{"formula": "NpPd2Si2", "sg": "I4/mmm", "case": "(100) surface, 6.0 Å film", "xc": "r²SCAN", "remark": "not the ground state", "electronic density of states near the Fermi level (within about 0.2 eV) [states/eV per atom]": 0.614, "spin polarisation of the electronic states near the Fermi level [%]": 9.60, "largest on-site spin moment [μ_B]": 4.086}